First-principles data

ordered Mg0.75Cd0.25Te [#215], Ti_Mg, ordered alloy, elemental reference states for all atomic chemical potentials | rev-vdW-DF2 with HSE06 band edges (remark: not checked against measurements) | energy of defect formation with the Fermi level at the gap centre 1.59 eV | energetically most favorable charge state, Fermi level halfway between VBM and CBM 1 e
paraguanajuatite (Bi2Se3), Ca_Bi, chemical potentials referenced to the elemental phases | HSE06 hybrid DFT (remark: not checked against measurements) | energy of defect formation with the Fermi level at the gap centre -3.12 eV | energetically most favorable charge state, Fermi level halfway between VBM and CBM -1 e | E_f(q = -1, EF = E_VBM) -2.71 eV